(10-10)-oriented lonsdaleite Ge surface, H-terminated 6.9 Å slab by DFT-PBE → ionization potential 4.45 eV